Simulation summary

compound  symmetry  theory  result
C10H14N2NiO6  P21  r2SCAN+rVV10  mean Bader basin volume (N) 11.2 Å³; mean Bader basin volume (H) 4.8 Å³; mean Bader basin volume (Ni) 8.7 Å³; mean Bader basin volume (C) 8.6 Å³; mean Bader basin volume (O) 16.3 Å³
tetragonal KS2  I-42d  r2SCAN+rVV10  mean Bader basin volume (K) 21.5 Å³; mean Bader basin volume (S) 30.9 Å³